At the OFR2 level, Rb4Cu3AuO8 in Cm (remark: doubtful: it includes the strain energy of another functional's geometry) shows an energy of mixing from RbCuO2 and RbAuO2 in the Cmcm structure of 5.065 meV/atom.

According to HSE06 hybrid DFT, Rb$_4$CuAu$_3$O$_8$ in Cm has an energy of mixing from RbCuO2 and RbAuO2 in the Cmcm structure of 5.115 meV/atom.

According to MACE-MPA-0 (machine-learned potential), Rb2CuAuO4 in Amm2 has an energy of mixing from RbCuO2 and RbAuO2 in the Cmcm structure of 2.019 meV/atom.